DFT results

With PW6B95-D3(BJ)//ωB97X-D3(BJ), we obtain for the gas-phase abstraction Ni(dmap)2 + H → Ni(CH3N(CH3)CH2CH(CH2)O)(dmap) + H2 (dmap: 1-dimethylamino-2-propoxide) (remark: the same calculation in ωB97M-V missed its lab check on activation energies; spin-contaminated) an enthalpic barrier at 298 K from infinitely separated reactants along the doublet reaction path of 29.3 kJ/mol.
With ωB97M-V//PBE0-D3(BJ), we obtain for the gas-phase reaction GaCp3 + H2O → GaCp2(OH) + CpH (remark: not checked against measurements; the barrier from the reactants' complex may be much higher) a single-step enthalpy barrier at 298 K from separated reactants of 9.4 kJ/mol, a single-step Gibbs energy of the transition state relative to separated reactants at 298 K and 1 bar of 58 kJ/mol, a single-step Gibbs energy of the transition state relative to separated reactants at 500 K and 1 bar of 92 kJ/mol and a single-step Gibbs energy of the transition state relative to separated reactants at 700 K and 1 bar of 124 kJ/mol.
With CCSD(T)//PBE0-D3(BJ), we obtain for the gas-phase reaction AsH2(NHMe) → AsH + MeNH2 (remark: not checked against measurements; the products need a change of spin) a ΔH‡_298K for a single step of 186.5 kJ/mol.
With r²SCAN-D4//ωB97X-D3(BJ), we obtain for the gas-phase formation of HfClF3 and SiH2ClF from HfF4 and SiH2Cl2 via ligand exchange (remark: not checked against measurements) a ΔH‡ (298 K, singlet path, vs. separated reactants) of 24.3 kJ/mol.
With PBE0-D3(BJ)//ωB97X-D3(BJ), we obtain for the gas-phase protolysis Ni(CH2CHCH2)Cp + CH3OH → Ni(CH2CHCH2)(CH3O) + CpH (remark: the same calculation in ωB97M-V missed its lab check on activation energies; the saddle lies below the separated products) a ΔH‡ (298 K, singlet path, vs. separated reactants) of 74.1 kJ/mol.
Calculations on the gas-phase reaction HfI4 + Si(OH)(OSiH3)3 → Hf(OSi(OSiH3)3)I3 + HI (second reactant: a molecular model of a lone silanol; surface modeled: silica) with r²SCAN-D4//ωB97X-D3(BJ) (remark: not checked against measurements; another of the model's groups binds in the highest saddle, which may lie too low) yield a ΔH‡ (298 K, singlet path, vs. separated reactants) of -12.2 kJ/mol.
Calculations on the gas-phase reaction HfF4 + H2O → HfF3(OH) + HF with r²SCAN-D4//PBE0-D3(BJ) (remark: not checked against measurements; the saddle lies below the separated products; the barrier from the reactants' complex may be much higher) yield a single-step enthalpy barrier at 298 K from separated reactants of -4.9 kJ/mol.
With r²SCAN-D4//ωB97X-D3(BJ), we obtain for the gas-phase abstraction TiF4 + SiH3 → TiF3 + SiH3F (remark: the same calculation in ωB97M-V missed its lab check on activation energies) an enthalpic barrier at 298 K from infinitely separated reactants along the doublet reaction path of 19.7 kJ/mol.
Calculations on the gas-phase reaction TiCp2Cl2 + SiH4 → TiCp2HCl + SiH3Cl with CCSD(T)//PBE0-D3(BJ) (remark: not checked against measurements) yield a single-step enthalpy barrier at 298 K from separated reactants of 120.8 kJ/mol.
Calculations on the gas-phase reaction V(NiPr2)4 → VH(NiPr2)3 + iPrN=CMe2 with ωB97M(2)//PBE0-D3(BJ) (remark: not checked against measurements) yield a ΔH‡_298K for a single step of 198.6 kJ/mol.
With PW6B95-D3(BJ)//ωB97X-D3(BJ), we obtain for the gas-phase reaction HfCpCl3 + Si(OH)(CH3)(OSiH3)2 → Hf(OSi(CH3)(OSiH3)2)CpCl2 + HCl (second reactant: a molecular model of a silanol beside a methyl; surface modeled: a low-k organosilicate) (remark: not checked against measurements; the saddle lies below the separated products) a ΔH‡ (298 K, singlet path, vs. separated reactants) of -16.5 kJ/mol.
With ωB97M(2)//PBE0-D3(BJ), we obtain for the gas-phase reaction PH2(OH) → PH + H2O (remark: not checked against measurements; the products need a change of spin) a ΔH‡_298K for a single step of 273.2 kJ/mol.
Calculations on the gas-phase reaction Ga(NEtMe)3 → GaH(NEtMe)2 + MeN=CHMe with PBE0-D3(BJ) (remark: not checked against measurements) yield a ΔH‡_298K for a single step of 156.3 kJ/mol and a ΔS‡ (298 K, 1 bar), one step of -15 J/(mol K).
With ωB97M(2)//PBE0-D3(BJ), we obtain for the gas-phase reaction B(vinyl)3 → BH(vinyl)2 + C2H2 (remark: not checked against measurements) a ΔH‡_298K for a single step of 207.1 kJ/mol.
With r²SCAN+rVV10//PBE0-D3(BJ), we obtain for the gas-phase reaction Al(CH3CH(CH2)CH3)2(dmap) → AlH(CH3CH(CH2)CH3)(dmap) + CH3C(CH2)CH3 (dmap: 1-dimethylamino-2-propoxide) (remark: the same calculation in ωB97M-V missed its lab check on main-group barriers) an activation enthalpy ΔH‡ at 298 K, one step of 154.5 kJ/mol.
Calculations on the gas-phase reaction Zr(NMe2)4 + NH3 → Zr(NH2)(NMe2)3 + HNMe2 with PBE0-D3(BJ) (remark: not checked against measurements; the saddle lies below the separated products; the barrier from the reactants' complex may be much higher) yield a single-step enthalpy barrier at 298 K from separated reactants of 5.3 kJ/mol and a single-step activation entropy from isolated reactants at T = 298 K, p = 1 bar of -170 J/(mol K).